Within HSE06, an N dangling bond (backed by three Ga) with added H near the interface of Al2O3 on Al0.25Ga0.75N(0001) (1.2 Å inside Al0.25Ga0.75N from interface 2, Al2O3/Al0.25Ga0.75N on the (000-1) N face) (remark: one site in one model; shallow levels aren't counted; a lower structure may be missing) is found to have a stable charge across the gap of Al0.25Ga0.75N of 0.00 e. an N dangling bond (backed by two Al and one Ga) with added H near the interface of SiO2 on the polar faces of Al0.25Ga0.75N (1.0 Å inside Al0.25Ga0.75N from interface 2, SiO2/Al0.25Ga0.75N on the (000-1) N face) was studied in HISS (remark: one site in one model; shallow levels aren't counted; a lower structure may be missing), where its stable charge across the gap of Al0.25Ga0.75N equals 0.00 e.